Simulation summary

clean Cu(111) surface, reaction CCTBA → Co2(CO)5(C6H10)* + CO* (CCTBA = dicobalt hexacarbonyl tert-butylacetylene) at a full inhibitor layer of aniline (bound by aniline → C6H6N* + ½ H2; 5.4 per nm²), less one molecule per cell,, supercell area 1.48 nm², p_gas = 10 Pa by transition-state theory on rev-vdW-DF2//r2SCAN+rVV10 (remark: not checked against measurements; a higher saddle may lie on the way; a product has no bond to the surface, and might desorb; a surface atom is drawn up, over an unknown barrier; an unconfirmed saddle; with estimated vibrations) → log10 of the reverse rate constant in s⁻¹ at 250 °C 2.8
bare TiN(100), reaction MoF6 → MoF5* + F* at a full inhibitor layer of acetylacetone (enol) (bound by Hacac → C5H7O2* + ½ H2; 3.4 per nm²), 1.78 nm² cell, gas at 10 Pa by transition-state theory on optB88-vdW//r2SCAN+rVV10 (remark: not checked against measurements; a product has no bond to the surface, and might desorb; each molecule is taken to wait as the bound ion; from a constrained structure, not a true saddle; its electronic state is in doubt; the top may be a constrained point on the way into the layer; with estimated vibrations) → log10 of the reverse rate constant in s⁻¹ at 400 °C -2.4